Simulation summary

When the reaction Hf(NMe2)4 → Hf(NMe2)3* + NMe2* (Hf(NMe2)4 = tetrakis(dimethylamido)hafnium) on amorphous HfO2 with a surface F density of 6.7 nm⁻² (1.19 nm² surface unit cell) is calculated with ωB97M-V//r2SCAN+rVV10 (remark: not checked against measurements; one patch of a glass that a learned potential made; the slab has a lower form), the reaction energy to the adsorbed products, relative to the separated reactants is -3.11 eV.
When the reaction N-H* + HfCp(NMe2)3 → N-Hf(C5H5)(NMe2)2* + HNMe2 (HfCp(NMe2)3 = (cyclopentadienyl)tris(dimethylamido)hafnium) on NH2-terminated α-cristobalite SiO2(101) (4.9 NH2/nm²) (1.63 nm² surface unit cell, gas-phase pressure of 10 Pa) is calculated with transition-state theory on optB88-vdW//r2SCAN+rVV10 (remark: r2SCAN+rVV10 missed its lab check on sticking probabilities; the slab has a lower form; the surface is metastable, as it has a lower form), the activation energy for reaction out of the adsorbed state from the Arrhenius equation at 250 °C is 0.51 eV, the log10 of the forward rate constant from the adsorbed state (s⁻¹) at 250 °C is 5.8, the log k_b (base 10, backward reaction, s⁻¹) at 250 °C is 9.7 and the log10 of the reactive sticking coefficient at 250 °C is -3.7.
When H2O adsorbed on a full inhibitor layer of butyl(dimethylamino)dimethylsilane (bound by SiMe2(nBu)(NMe2) → SiC8H20N* + ½ H2; 1.9 per nm²) on bare (0001) face of ruthenium (1.57 nm² surface unit cell, gas-phase pressure of 10 Pa) is calculated with transition-state theory on optB88-vdW//r2SCAN+rVV10 (remark: r2SCAN+rVV10 missed its lab check on layers' densities and losses), the log₁₀ of the equilibrium fractional surface coverage of the undissociated molecule at 250 °C, reactions excluded is -8.7.
We ran transition-state theory on rev-vdW-DF2//r2SCAN+rVV10 on the reaction Si(OH)(OtBu)3 → Si(OtBu)3* + OH* (Si(OH)(OtBu)3 = tris(tert-butoxy)(hydroxy)silane) at a full inhibitor layer of butanethiol (bound by BuSH → C4H9S* + ½ H2; 6.1 per nm²) on bare (110) face of tungsten (1.48 nm² surface unit cell, gas-phase pressure of 10 Pa) (remark: not checked against measurements; a surface atom is drawn up, over an unknown barrier; from a constrained structure, not a true saddle; its electronic state is in doubt; the final products' energy is unknown; with estimated vibrations) and found that its log10 of net reaction events per site per second at 150 °C, disregarding competing reactions is -117.5, its log10 of net reaction events per site per second at 250 °C, disregarding competing reactions is -95.9 and its log10 of net reaction events per site per second at 350 °C, disregarding competing reactions is -81.2.